[r²SCAN] SnP3O9 [P312], Mössbauer hyperfine parameters of 119Sn: average isomer shift relative to CaSnO3 or SnO2 = 2.18 mm/s
[r²SCAN] LiPrSn2 [Cmcm], Mössbauer hyperfine parameters of 119Sn: average isomer shift relative to CaSnO3 or SnO2 = 1.99 mm/s
[r²SCAN] Ba2In5Sn3 [Ibam], Mössbauer hyperfine parameters of 119Sn: average isomer shift relative to CaSnO3 or SnO2 = 2.17 mm/s
[r²SCAN] Au4ZnIn2Sn3 [P3m1], Mössbauer hyperfine parameters of 119Sn: average isomer shift relative to CaSnO3 or SnO2 = 2.34 mm/s
[r²SCAN] In7Sn5 [Pmm2], Mössbauer hyperfine parameters of 119Sn: average isomer shift relative to CaSnO3 or SnO2 = 2.88 mm/s
[r²SCAN] BaPd2Sn5 [Immm], 119Sn Mössbauer spectrum: average isomer shift relative to CaSnO3 or SnO2 = 2.36 mm/s
[r2SCAN+rVV10] Sn5Sb4Te [Immm], Mössbauer hyperfine parameters of 119Sn: average isomer shift relative to CaSnO3 or SnO2 = 2.65 mm/s
[r2SCAN+rVV10] Sn5(BF4)F9 [P2_1/c], Mössbauer hyperfine parameters of 119Sn: average isomer shift relative to CaSnO3 or SnO2 = 3.68 mm/s
[r²SCAN] CaSn3O(PO4)3 [P2_1/m], Mössbauer hyperfine parameters of 119Sn: average isomer shift relative to CaSnO3 or SnO2 = 2.03 mm/s
[r²SCAN] Eu3Pd2Sn2 [Pbcm], Mössbauer hyperfine parameters of 119Sn: average isomer shift relative to CaSnO3 or SnO2 = 1.78 mm/s
[r2SCAN+rVV10] La5Sn2N2 [P4/mmm], Mössbauer hyperfine parameters of 119Sn: average isomer shift relative to CaSnO3 or SnO2 = 1.83 mm/s
[r2SCAN+rVV10] Cs2MgSn3Se8 [P2_12_12_1], Mössbauer hyperfine parameters of 119Sn: average isomer shift relative to CaSnO3 or SnO2 = 1.57 mm/s
[r²SCAN] Mg2CoSn2 [P21/m], 119Sn Mössbauer spectrum: average isomer shift relative to CaSnO3 or SnO2 = 1.94 mm/s
[r²SCAN] Y3Au2Sn4 [C2/m], Mössbauer hyperfine parameters of 119Sn: average isomer shift relative to CaSnO3 or SnO2 = 1.85 mm/s
[r²SCAN] Sr3Cu4Sn4 [Immm], Mössbauer hyperfine parameters of 119Sn: average isomer shift relative to CaSnO3 or SnO2 = 1.86 mm/s
[r²SCAN] Hf2Pt2SnGe [Pm], Mössbauer hyperfine parameters of 119Sn: average isomer shift relative to CaSnO3 or SnO2 = 1.43 mm/s